{"formula": "Y3C2Br", "sg": "P-3m1, trigonal", "case": "under biaxial strain of +0.75% in the (0001) plane", "xc": "PBEsol", "calculated lowest direct band-gap energy E_dir [eV]": 0.170}
{"formula": "zinc metasilicate", "sg": "Ibam, orthorhombic", "case": "uniaxially strained by +1.5% along [100]", "xc": "PBEsol", "calculated lowest direct band-gap energy E_dir [eV]": 3.586}